Task: estimate the r2SCAN result for Mg3RhIn [Cmcm, #63].
Answer: average Mg Bader charge 1.47 e, average Rh Bader charge -3.32 e and average In Bader charge -1.09 e

Q: What does r2SCAN give for LaPdIrO6 [P-31c, #163]?
A: The average La Bader charge is 2.29 e, the average Pd Bader charge is 1.51 e, the average Ir Bader charge is 2.08 e and the average O Bader charge is -0.98 e.